Computed values

With r2SCAN, we obtain for RuGaAl intermetallic (I4mm, tetragonal) a transport spin polarisation Pt (negative for minority spin) of 0.0 %, a smallest principal value of the plasma frequency tensor of 0.73 eV, a highest Drude plasma frequency along any direction of 0.96 eV, a bulk resistivity times mean free path, ρ0λ of 238.6 10⁻¹⁶ Ω m², a product of bulk resistivity and mean free path along the most favourable axis of 185.0 10⁻¹⁶ Ω m² and a ρ0λ along the worst transport axis of 279.1 10⁻¹⁶ Ω m². Calculations on BaAuGe (barium gold germanide) (P6_3/mmc, hexagonal) with r2SCAN+rVV10 yield a transport spin polarisation Pt (negative for minority spin) of -6 %, a Fermi velocity (RMS average) of 5.14 10⁵ m/s, a smallest principal value of the plasma frequency tensor of 1.68 eV, a bulk resistivity times mean free path, ρ0λ of 16.0 10⁻¹⁶ Ω m², a product of bulk resistivity and mean free path along the most favourable axis of 11.7 10⁻¹⁶ Ω m² and a ρ0λ along the worst transport axis of 58.6 10⁻¹⁶ Ω m². Calculations on SrNi2Ge2 (strontium nickel germanide) (I4/mmm, tetragonal) with r2SCAN yield a transport spin polarisation Pt (negative for minority spin) of 0.0 %, a smallest principal value of the plasma frequency tensor of 4.56 eV, a highest Drude plasma frequency along any direction of 5.28 eV, a bulk resistivity times mean free path, ρ0λ of 10.9 10⁻¹⁶ Ω m², a product of bulk resistivity and mean free path along the most favourable axis of 9.5 10⁻¹⁶ Ω m² and a ρ0λ along the worst transport axis of 15.4 10⁻¹⁶ Ω m². Calculations on Ba4Pd4P3 (R3) with r2SCAN yield a transport spin polarisation Pt (negative for minority spin) of 0.0 %, a smallest principal value of the plasma frequency tensor of 1.24 eV, a highest Drude plasma frequency along any direction of 1.74 eV, a bulk resistivity times mean free path, ρ0λ of 47.1 10⁻¹⁶ Ω m², a product of bulk resistivity and mean free path along the most favourable axis of 32.1 10⁻¹⁶ Ω m² and a ρ0λ along the worst transport axis of 61.6 10⁻¹⁶ Ω m². With r2SCAN+rVV10, we obtain for Nb2Pd intermetallic (Fmmm, orthorhombic) a transport spin polarisation Pt (negative for minority spin) of 0.0 %, a Fermi velocity (RMS average) of 5.90 10⁵ m/s, a smallest principal value of the plasma frequency tensor of 5.11 eV, a bulk resistivity times mean free path, ρ0λ of 8.5 10⁻¹⁶ Ω m², a product of bulk resistivity and mean free path along the most favourable axis of 5.5 10⁻¹⁶ Ω m² and a ρ0λ along the worst transport axis of 12.0 10⁻¹⁶ Ω m². With PBEsol, we obtain for Cs2Pd3Bi3 intermetallic (P-6m2, hexagonal) a transport spin polarisation Pt (negative for minority spin) of 0.0 % and a maximum-to-median ratio of the three principal plasma frequencies of 3.6. Calculations on LuPb2 intermetallic (I4/mmm, tetragonal) with r2SCAN+rVV10 yield a transport spin polarisation Pt (negative for minority spin) of 0.0 %, a Fermi velocity (RMS average) of 7.63 10⁵ m/s, a smallest principal value of the plasma frequency tensor of 6.25 eV, a bulk resistivity times mean free path, ρ0λ of 8.3 10⁻¹⁶ Ω m², a product of bulk resistivity and mean free path along the most favourable axis of 7.7 10⁻¹⁶ Ω m² and a ρ0λ along the worst transport axis of 9.7 10⁻¹⁶ Ω m². Calculations on SrInI (strontium indium iodide) (P-3m1, trigonal) with r2SCAN+rVV10 yield a transport spin polarisation Pt (negative for minority spin) of 0.0 %, a Fermi velocity (RMS average) of 4.58 10⁵ m/s, a smallest principal value of the plasma frequency tensor of 0.12 eV, a bulk resistivity times mean free path, ρ0λ of 93.6 10⁻¹⁶ Ω m², a product of bulk resistivity and mean free path along the most favourable axis of 62.6 10⁻¹⁶ Ω m² and a highest Drude plasma frequency along any direction of 2.00 eV. With r2SCAN+rVV10, we obtain for calcium diazenide (C2/c, monoclinic) a transport spin polarisation Pt (negative for minority spin) of 0.0 %. Calculations on Lu2Ir2Al intermetallic (Immm, orthorhombic) with r2SCAN+rVV10 yield a transport spin polarisation Pt (negative for minority spin) of 0.0 %, a Fermi velocity (RMS average) of 5.58 10⁵ m/s, a smallest principal value of the plasma frequency tensor of 2.84 eV, a bulk resistivity times mean free path, ρ0λ of 18.9 10⁻¹⁶ Ω m², a product of bulk resistivity and mean free path along the most favourable axis of 11.0 10⁻¹⁶ Ω m² and a ρ0λ along the worst transport axis of 30.2 10⁻¹⁶ Ω m². With PBEsol, we obtain for Sc5Zr3In4N4 (scandium zirconium indium nitride) (P3m1, trigonal) a transport spin polarisation Pt (negative for minority spin) of 0.0 % and a ratio of the second-smallest to the smallest plasma frequency of 7.7. Calculations on LaCI (C2/m, monoclinic) with r2SCAN+rVV10 yield a transport spin polarisation Pt (negative for minority spin) of 0.0 %, a Fermi velocity (RMS average) of 4.60 10⁵ m/s, a smallest principal value of the plasma frequency tensor of 0.32 eV, a bulk resistivity times mean free path, ρ0λ of 43.5 10⁻¹⁶ Ω m², a product of bulk resistivity and mean free path along the most favourable axis of 22.8 10⁻¹⁶ Ω m² and a highest Drude plasma frequency along any direction of 3.55 eV. With r2SCAN, we obtain for ReGa3 (Pnma) a transport spin polarisation Pt (negative for minority spin) of 0.0 %, a smallest principal value of the plasma frequency tensor of 1.51 eV, a highest Drude plasma frequency along any direction of 2.54 eV, a bulk resistivity times mean free path, ρ0λ of 42.7 10⁻¹⁶ Ω m², a product of bulk resistivity and mean free path along the most favourable axis of 28.1 10⁻¹⁶ Ω m² and a ρ0λ along the worst transport axis of 91.9 10⁻¹⁶ Ω m². With r2SCAN, we obtain for Ti4SnN3 (titanium tin nitride) (P6_3/mmc, hexagonal) a transport spin polarisation Pt (negative for minority spin) of 0.0 %, a smallest principal value of the plasma frequency tensor of 3.40 eV, a highest Drude plasma frequency along any direction of 3.95 eV, a bulk resistivity times mean free path, ρ0λ of 13.4 10⁻¹⁶ Ω m², a product of bulk resistivity and mean free path along the most favourable axis of 12.0 10⁻¹⁶ Ω m² and a ρ0λ along the worst transport axis of 17.4 10⁻¹⁶ Ω m². Calculations on B2 ScZn (Pm-3m) with r2SCAN yield a transport spin polarisation Pt (negative for minority spin) of 0.0 %, a smallest principal value of the plasma frequency tensor of 4.78 eV, a highest Drude plasma frequency along any direction of 4.78 eV, a bulk resistivity times mean free path, ρ0λ of 10.7 10⁻¹⁶ Ω m², a product of bulk resistivity and mean free path along the most favourable axis of 10.7 10⁻¹⁶ Ω m² and a ρ0λ along the worst transport axis of 10.7 10⁻¹⁶ Ω m². Calculations on La3CuGe2 (lanthanum copper germanide) (Pnma, orthorhombic) with r2SCAN yield a transport spin polarisation Pt (negative for minority spin) of 50 %, a smallest principal value of the plasma frequency tensor of 0.92 eV, a highest Drude plasma frequency along any direction of 1.87 eV, a bulk resistivity times mean free path, ρ0λ of 60.9 10⁻¹⁶ Ω m², a product of bulk resistivity and mean free path along the most favourable axis of 36.9 10⁻¹⁶ Ω m² and a ρ0λ along the worst transport axis of 128.3 10⁻¹⁶ Ω m².